Calculated properties

Calculations on monoclinic CaAlTiN3(20-1) surface (P21) with r2SCAN yield a surface energy of 1.74 J/m2.
Calculations on rhombohedral triberyllium dinitride (Be3N2) (R3m) (temperature: 300, bands: hse06, carriers: electrons, doping: 19) with r²SCAN's bands fitted to HSE06's (with spin-orbit coupling) yield a band gap of the bands used, in HSE06 with spin-orbit coupling of 4.02 eV.
With r2SCAN, we obtain for tetragonal Al2SiSe(211) surface (I-42d) a surface energy of 0.85 J/m2.
With HSE06, we obtain for cubic stannous sulfide (SnS) (P213) a calculated band gap of 2.05 eV. Experiment gives SnS (Pnma) a band gap of 1.09 eV (300 K, indirect).
Calculations on tetragonal Pt2ZrO4(001) surface (I41/a) with r2SCAN yield a surface energy of 1.09 J/m2.
Calculations on hexagonal Li6Pd5As (P-62m) with r2SCAN yield a volume of 13.9 Å³/atom.
With HSE06, we obtain for Mg2Zn2RuMo5N10 (P63/mmc) a calculated band gap of 0.00 eV.
With r2SCAN, we obtain for rhombohedral Ga9Al3O17 (R3m) a formation energy of -2.29 eV/atom.
With r2SCAN, we obtain for cubic SrBiTiNbO6 (F-43m) a bulk modulus of 186 GPa.
Calculations on Hf2NbHgB4 (P3m1) with r2SCAN yield a formation energy of -0.77 eV/atom.
Calculations on orthorhombic Tl5SrTiVS8(010) surface (P21212) with r²SCAN+rVV10 yield a surface energy of 0.35 J/m2.
Calculations on trigonal PbGe5O12 (P-31m) with r2SCAN yield a bulk modulus of 218 GPa.
With r2SCAN, we obtain for rhombohedral NiPdO2 (R-3m) a shear modulus of 67 GPa and a Young's modulus of 181 GPa.
With r2SCAN, we obtain for monoclinic Sr18NiTi8O36 (C2/m) an electronic permittivity of 4.81, a lowest optical vibration at Γ of 84 cm⁻¹, a highest vibration at Γ, with the longitudinal shift of 816 cm⁻¹, a static birefringence of 3.33 and a lowest polar vibration of 103 cm⁻¹.
Calculations on Tb8P2Se7 (P-31m) with r²SCAN, for the best-conducting or the mean polarisation yield an energy of the lowest plasmon for the best-conducting or the mean polarisation of 1.79 eV.
Calculations on tetragonal Ni3As (I-4) with PBEsol yield a net magnetic moment of 0.00 μB/atom.